SnGe$_{4}$S$_{2}$Se$_{3}$ (R3m, #160), +1% biaxial strain in the (10-10) plane / DFT-LDA / strain normal to the (10-10) plane: -0.708 %
GaP (R-3m), -0.8% biaxial strain in the (10-10) plane / DFT (PBE) / strain normal to the (10-10) plane: 0.395 %
Zr$_{5}$CN$_{4}$ (R$\bar{3}$m, #166), -0.8% biaxial strain in the (10-10) plane / DFT (PBEsol) / strain normal to the (10-10) plane: 0.604 %
CoAuSi4 (R-3m), -0.8% biaxial strain in the (10-10) plane / DFT (PBE) / strain normal to the (10-10) plane: 0.778 %
GaAlPSb (R3m), -1.5% biaxial strain in the (10-10) plane / DFT (PBEsol) / strain normal to the (10-10) plane: 0.990 %
Zn$_{3}$MgO$_{4}$ (P3m1, #156), -1.5% biaxial strain in the (10-10) plane / DFT (PBE) / strain normal to the (10-10) plane: 1.566 %
Ga5P2As2Sb (R3m), -0.8% biaxial strain in the (10-10) plane / DFT (PBE) / strain normal to the (10-10) plane: 0.571 %
delafossite-type copper tantalum nitride, +1.6% biaxial strain in the (10-10) plane / DFT (r2SCAN) / strain normal to the (10-10) plane: -0.905 %
SnSi$_{3}$Ge$_{4}$ (R3m, #160), -3.6% biaxial strain in the (10-10) plane / DFT-LDA / strain normal to the (10-10) plane: 2.385 %
SnGe$_{3}$Te$_{4}$ (R$\bar{3}$m, #166), +1.6% biaxial strain in the (10-10) plane / DFT (PBEsol) / strain normal to the (10-10) plane: -1.126 %
Pb3Ge2Te5 (R-3m), +1% biaxial strain in the (10-10) plane / DFT (PBEsol) / strain normal to the (10-10) plane: -0.824 %
Cd$_{2}$AsI (R$\bar{3}$m, #166), +1% biaxial strain in the (10-10) plane / DFT (PBEsol) / strain normal to the (10-10) plane: -0.940 %